{"formula": "amorphous SiOCN with 11% H (modelled as Si40O40N18C10H14)", "case": "reaction Si-O + H2O → Si-OH + H-O of one molecule with one Si-O bond, at one 1.65 Å bond picked for a low transition state, with the attacked Si bonded to 2 O and 2 N, and the leaving O to 2 Si at an angle of 134° to the bond", "xc": "r2SCAN on r2SCAN+rVV10 geometries", "remark": "barely checked against measurements; the glass is a bond-switching model; probably about 0.2 eV too low, to judge by coupled cluster on molecules", "transition-state energy relative to the gas-phase molecule and pristine glass [eV]": 0.43, "E_act with respect to the molecule's most favorable state next to the bond [eV]": 0.90}
{"formula": "NH₂/NH-terminated amorphous Si₃N₄ (4.3 NH₂/nm², 4.3 NH/nm²)", "case": "reaction N-H* + MoCl5 → N-MoCl4* + HCl at a full inhibitor layer of benzoic acid (bound by PhCOOH + NH2* → C7H5O2* + NH3; 4.3 per nm²), lateral cell area: 1.16 nm²", "xc": "r2SCAN+rVV10", "remark": "not checked against measurements; a higher saddle may lie on the way; an unconfirmed saddle; its edge-sharing tetrahedra may be unusually reactive; one patch of a glass that a learned potential made; the slab has a lower form", "TS energy relative to separated reactants [eV]": 1.76, "transition-state energy relative to the adsorbed state [eV]": 2.42, "shift of the transition-state energy by the inhibitor, inhibited less uninhibited surface, each at its best site [eV]": 2.75}